sodium yttrium borohydride (Cmcm) by r2SCAN meta-GGA → energy above the ground-state hull 15 meV per atom, E<sub>coh</sub> 3.39 eV per atom, crystal density 1.23 g cm⁻³